{"compound": "amorphous In-Zn oxide (In:Zn = 1:2)", "system": "O atom (bonded to 1 In and 3 Zn at 2.00 to 2.17 Å), defect-free, quenched sample 4", "method": "r2SCAN with semicore states", "remark": "such values missed their lab check; a learned potential made the glass; the sign means little, as η is near 1", "quadrupole coupling C_Q of ¹⁷O [MHz]": -2.20}
{"compound": "amorphous In-Ga-Zn oxide (In:Ga:Zn = 4:2:3)", "system": "O atom (bonded to 2 In and 1 Ga; 3.14 Å from the defect) at an O vacancy with one H 3.7 Å away (charge -1; as H on metal; the missing O was bonded to 1 In, 1 Ga and 2 Zn; the metals nearest to the vacant site are Zn at 1.6 Å, In at 2.0 Å, In at 2.2 Å, Zn at 2.3 Å and Ga at 3.0 Å)", "method": "r²SCAN", "remark": "such values missed their lab check; a learned potential made the glass; it may ionize in a larger cell; metals trap two of the electrons, and in HSE06 such forms are almost never as stable as charge +1", "quadrupole coupling C_Q of ¹⁷O [MHz]": 5.82, "field-gradient asymmetry η": 0.37}
{"compound": "non-crystalline Ga-Zn oxide of metal composition Ga:Zn = 5:1", "system": "O atom (bonded to 3 Ga; 2.70 Å from the defect) at an O vacancy (charge +2; the missing O was bonded to 3 Ga; nearest metals Ga at 2.6 Å, Ga at 2.7 Å, Ga at 2.8 Å, Ga at 3.0 Å and Ga at 3.4 Å)", "method": "r²SCAN", "remark": "such values missed their lab check; a learned potential made the glass", "quadrupole coupling C_Q of ¹⁷O [MHz]": 4.80, "field-gradient asymmetry η": 0.35}
{"compound": "non-crystalline In-Zn oxide of metal composition In:Zn = 5:1", "system": "O atom (bonded to 4 In at 2.14 to 2.27 Å), defect-free, melt-quenched sample 3", "method": "r2SCAN with semicore states", "remark": "such values missed their lab check; a learned potential made the glass", "quadrupole coupling C_Q of ¹⁷O [MHz]": 1.71}